Simulation summary

When lanthanum substituting for hafnium (LaHf) in ferroelectric orthorhombic HfO₂ is calculated with HSE06 (remark: less sure for a partly filled d or f shell; a charge may not be stable; the carriers may be the host's own; the host's gap may be too narrow; not checked against measurements), the (+/0) thermodynamic transition level above the valence band edge is 0.64 eV.
We ran PBEsol ΔSCF on r2SCAN+rVV10 geometries on a Br atom (no bond to the surface; accepting 3 H bonds from N) of reacted HBr (split into Br (with no bond to the surface) and H (on N)) on β-Si3N4(10-10) with 4.5 NH2 and 4.5 NH per nm² (coverage 0.76 per nm²) (remark: its lab check passed, but had no case like this; other products may be lower) and found that its binding energy E_b of the bromine 3d5/2 level with respect to the vacuum level of the surface without adsorbates (calibrated to one measured line) is 72.04 eV.